First-principles data

We ran r2SCAN+rVV10 on a surface O atom (bonded to 3 Zr, and to Mg of the adsorbate; 0.8 Å below the adsorbate-free surface's top heavy atom) beside intact adsorbed MgCp2 on hydroxylated monoclinic ZrO2(-111) surface (4.5 bridging OH/nm²) (adsorption density 0.75 nm⁻²) (remark: partly dissociated, with a bond stretched by over 18%; a bond of the surface opens) and found that its shortest O–Zr bond is 2.21 Å, its length of the longest oxygen–zirconium bond is 2.27 Å and its d(O–Mg_ads) is 2.10 Å.